DFT results

Within PET-OMat-S (machine-learned potential), tetragonal LaAuZn₂Ge in I4mm is found to have a shear modulus (VRH average) of 33.36 GPa, a Hill Young's modulus E_H of 87.83 GPa, an elastic constant C11 of 119.3 GPa, an elastic constant C12 of 51.87 GPa, an elastic constant C13 of 66.97 GPa and an elastic constant C33 of 106.8 GPa.
tetragonal LaRu₂Sb₂ in I4/mmm was studied in MACE-MPA-0 (machine-learned potential), where its shear modulus (VRH average) equals 35.28 GPa, its Hill Young's modulus E_H equals 94.59 GPa, its elastic constant C11 equals 151.5 GPa, its elastic constant C12 equals 73.20 GPa, its elastic constant C13 equals 77.80 GPa and its elastic constant C33 equals 130.3 GPa.
CaInGe in P63/mmc was studied in SevenNet-l3i5 (machine-learned potential), where its shear modulus (VRH average) equals 10.12 GPa, its Hill Young's modulus E_H equals 28.09 GPa, its elastic constant C11 equals 63.26 GPa, its elastic constant C12 equals 52.97 GPa, its elastic constant C13 equals 32.43 GPa and its elastic constant C33 equals 40.88 GPa.
Within r2SCAN+D3(BJ), monoclinic Sr₃CaS₂Cl₄ in Pm is found to have a shear modulus (VRH average) of 12.40 GPa, a Hill Young's modulus E_H of 31.42 GPa, a mixing enthalpy with respect to R3̄m Ca₂SCl₂ and R3̄m Sr₂SCl₂ of 6.740 meV atom⁻¹ and a polycrystalline Poisson's ratio ν (Hill average) of 0.267.
Within GGA-PBEsol, monoclinic aluminum niobate (AlNbO₄) in P2 is found to have a shear modulus (VRH average) of 10.53 GPa, a Hill Young's modulus E_H of 19.62 GPa and a polycrystalline Poisson's ratio ν (Hill average) of -0.068.
Ba4PdRh7Cd4 in Cm was studied in PET-OMat-S (machine-learned potential), where its shear modulus (VRH average) equals 12.91 GPa, its Hill Young's modulus E_H equals 34.76 GPa, its highest zone-center phonon frequency of the computed cell equals 212.8 cm-1, its mixing enthalpy with respect to Pmmn BaPd₂Cd and Pmmn BaRh₂Cd equals 8.247 meV atom⁻¹, its polycrystalline Poisson's ratio ν (Hill average) equals 0.347 and its polycrystalline longitudinal sound velocity equals 2.780 km/s.
cubic strontium nitride hydride (Sr₂NH) in Fd3̄m was studied in DFT-LDA, where its shear modulus (VRH average) equals 38.45 GPa, its Hill Young's modulus E_H equals 92.63 GPa, its elastic constant C11 equals 104.8 GPa, its elastic constant C12 equals 25.96 GPa, its elastic constant C44 equals 37.82 GPa and its polycrystalline Poisson's ratio ν (Hill average) equals 0.204.
Within GGA-PBEsol, monoclinic Pb₄SnS₅ in C2/m is found to have a shear modulus (VRH average) of 32.58 GPa, a Hill Young's modulus E_H of 82.70 GPa, a polycrystalline Poisson's ratio ν (Hill average) of 0.269, a polycrystalline longitudinal sound velocity of 3.764 km/s, a transverse wave speed c_T in a polycrystalline solid of 2.115 km/s and an elastic-constant Debye temperature T_D of 238.8 K.
Within PET-OMAD-S (machine-learned potential), Cu2TaNb3Sb6 in Fmm2 is found to have a shear modulus (VRH average) of 71.04 GPa, a Hill Young's modulus E_H of 179.9 GPa, a highest zone-center phonon frequency of the computed cell of 233.1 cm-1, a mixing enthalpy with respect to P4̄m2 CuNb₂Sb₃ and P4̄m2 CuTa₂Sb₃ of -0.373 meV atom⁻¹, a polycrystalline Poisson's ratio ν (Hill average) of 0.266 and a polycrystalline longitudinal sound velocity of 4.855 km/s.
Sr2UCuAgS5 in Cm was studied in MACE-MPA-0 (machine-learned potential), where its shear modulus (VRH average) equals 22.12 GPa, its Hill Young's modulus E_H equals 56.87 GPa, its highest zone-center phonon frequency of the computed cell equals 276.2 cm-1, its mixing enthalpy with respect to C2/m Sr₂UCu₂S₅ and C2/m Sr₂UAg₂S₅ equals 6.373 meV atom⁻¹, its polycrystalline Poisson's ratio ν (Hill average) equals 0.285 and its polycrystalline longitudinal sound velocity equals 3.715 km/s.
Within GGA-PBEsol, monoclinic Al₂PN in Cm is found to have a shear modulus (VRH average) of 65.45 GPa, a Hill Young's modulus E_H of 168.1 GPa, a polycrystalline Poisson's ratio ν (Hill average) of 0.284, an empirically predicted hardness H_V of 9.884 GPa and a polycrystalline longitudinal sound velocity of 8.783 km/s.
Within PET-MAD-S 1.6 (machine-learned potential), orthorhombic SrLaSi₃ in Cmcm is found to have a shear modulus (VRH average) of 34.75 GPa, a Hill Young's modulus E_H of 86.56 GPa, a polycrystalline Poisson's ratio ν (Hill average) of 0.246, a polycrystalline longitudinal sound velocity of 4.867 km/s, a transverse wave speed c_T in a polycrystalline solid of 2.826 km/s and an elastic-constant Debye temperature T_D of 324.9 K.
Within EAM (force field), tetragonal MgPt₅Ag₂ in I4/mmm is found to have a shear modulus (VRH average) of 52.42 GPa, a Hill Young's modulus E_H of 145.0 GPa, an elastic constant C11 of 265.4 GPa, an elastic constant C12 of 198.0 GPa, an elastic constant C13 of 180.8 GPa and an elastic constant C33 of 221.9 GPa.
Within PET-OMat-S (machine-learned potential), rhombohedral TaMo₇ in R3̄m is found to have a shear modulus (VRH average) of 104.9 GPa, a Hill Young's modulus E_H of 275.0 GPa, an elastic constant C11 of 375.0 GPa, an elastic constant C12 of 168.2 GPa, an elastic constant C13 of 182.9 GPa and an elastic constant C33 of 362.9 GPa.
Within MACE-MPA-0 (machine-learned potential), triclinic Cs₂AlGaC₄O₁₂ in P1̄ is found to have a shear modulus (VRH average) of 25.00 GPa, a Hill Young's modulus E_H of 64.78 GPa, a highest zone-center phonon frequency of the computed cell of 1513 cm-1, a mixing enthalpy with respect to R3̄ CsAlC₂O₆ and R3̄ CsGaC₂O₆ of 0.443 meV atom⁻¹, a polycrystalline Poisson's ratio ν (Hill average) of 0.296 and a polycrystalline longitudinal sound velocity of 4.902 km/s.
Within MACE-MPA-0 (machine-learned potential), monoclinic Mg₃LaY₂Zn₆In₃ in C2 is found to have a shear modulus (VRH average) of 31.75 GPa, a Hill Young's modulus E_H of 81.39 GPa, a highest zone-center phonon frequency of the computed cell of 259.2 cm-1, a mixing enthalpy with respect to F222 MgLaZn₂In and F222 MgYZn₂In of 1.391 meV atom⁻¹, a polycrystalline Poisson's ratio ν (Hill average) of 0.282 and a polycrystalline longitudinal sound velocity of 4.280 km/s.
Within SevenNet-l3i5 (machine-learned potential), orthorhombic Sr₃SeTe₂ in Immm is found to have a shear modulus (VRH average) of 15.84 GPa, a Hill Young's modulus E_H of 40.79 GPa, a polycrystalline Poisson's ratio ν (Hill average) of 0.288, a polycrystalline longitudinal sound velocity of 3.397 km/s, a transverse wave speed c_T in a polycrystalline solid of 1.854 km/s and an elastic-constant Debye temperature T_D of 186.7 K.
monoclinic Pb₆S₂TeSe₃ in Cm was studied in MACE-MPA-0 (machine-learned potential), where its shear modulus (VRH average) equals 21.06 GPa, its Hill Young's modulus E_H equals 54.01 GPa, its highest zone-center phonon frequency of the computed cell equals 219.9 cm-1, its mixing enthalpy with respect to P3̄m1 Pb₃STe₂ and P3̄m1 Pb₃SSe₂ equals 6.230 meV atom⁻¹, its polycrystalline Poisson's ratio ν (Hill average) equals 0.282 and its polycrystalline longitudinal sound velocity equals 3.006 km/s.
Within SevenNet-l3i5 (machine-learned potential), tetragonal Ti₄NbGa₃ in I4/mcm is found to have a shear modulus (VRH average) of 33.45 GPa, a Hill Young's modulus E_H of 91.24 GPa, an elastic constant C11 of 184.1 GPa, an elastic constant C12 of 84.22 GPa, an elastic constant C13 of 73.16 GPa and an elastic constant C33 of 175.9 GPa.
tetragonal Ba₂SrIn in P4/mmm was studied in PET-MAD-S 1.6 (machine-learned potential), where its shear modulus (VRH average) equals 8.70 GPa, its Hill Young's modulus E_H equals 21.23 GPa, its elastic constant C11 equals 25.90 GPa, its elastic constant C12 equals 6.23 GPa, its elastic constant C13 equals 9.47 GPa and its elastic constant C33 equals 14.49 GPa.
Within PET-OMat-S (machine-learned potential), monoclinic BaNiPtP₃ in P2₁/c is found to have a shear modulus (VRH average) of 34.62 GPa, a Hill Young's modulus E_H of 90.68 GPa, a highest zone-center phonon frequency of the computed cell of 459.0 cm-1, a mixing enthalpy with respect to P21/c BaPt₂P₃ and P21/c BaNi₂P₃ of 26.76 meV atom⁻¹, a polycrystalline Poisson's ratio ν (Hill average) of 0.310 and a polycrystalline longitudinal sound velocity of 4.519 km/s.
Within PET-OMat-S (machine-learned potential), monoclinic Bi₆Sb₄SeS in C2/m is found to have a shear modulus (VRH average) of 16.04 GPa, a Hill Young's modulus E_H of 43.88 GPa, a highest zone-center phonon frequency of the computed cell of 159.0 cm-1, a polycrystalline Poisson's ratio ν (Hill average) of 0.368, a polycrystalline longitudinal sound velocity of 3.046 km/s and a transverse wave speed c_T in a polycrystalline solid of 1.392 km/s.
monoclinic Pd₄Au₂Cu₅ in C2/m was studied in PET-OMat-S (machine-learned potential), where its shear modulus (VRH average) equals 41.21 GPa, its Hill Young's modulus E_H equals 113.2 GPa, its polycrystalline Poisson's ratio ν (Hill average) equals 0.373, its polycrystalline longitudinal sound velocity equals 4.115 km/s, its transverse wave speed c_T in a polycrystalline solid equals 1.852 km/s and its elastic-constant Debye temperature T_D equals 256.2 K.
Within PET-MAD-S 1.6 (machine-learned potential), tetragonal WRh₂ in I4₁/amd is found to have a shear modulus (VRH average) of 132.9 GPa, a Hill Young's modulus E_H of 340.8 GPa, an elastic constant C11 of 380.2 GPa, an elastic constant C12 of 196.6 GPa, an elastic constant C13 of 199.6 GPa and an elastic constant C33 of 394.4 GPa.